Computed values

r2SCAN meta-GGA gives a Si vacancy with N in place of C beside it near the interface of SiO2 on the polar faces of 4H-SiC (3.2 Å into the 4H-SiC from interface 1, the Si face, (0001), of 4H-SiC against SiO2) (remark: one site in one model; a broken-symmetry spin state; the same calculation in HSE06 missed its lab check) a Fermi level above the 4H-SiC VBM at which charge states 0 and -1 have equal formation energy of 0.95 eV.